Formula  Space group  Functional  Result
C16H16Au2Cl4CuN10  C2/m  hybrid DFT (HSE06)  calculated band gap 4.00 eV
Al4 Ca2 In1 Zn3  P-4m2  DFT (r2SCAN)  elastic constant (C11) 114 GPa; elastic constant (C12) 28.3 GPa; elastic constant (C13) 42.3 GPa; elastic constant (C33) 117 GPa; elastic constant (C44) 46.1 GPa; elastic constant (C66) 40.1 GPa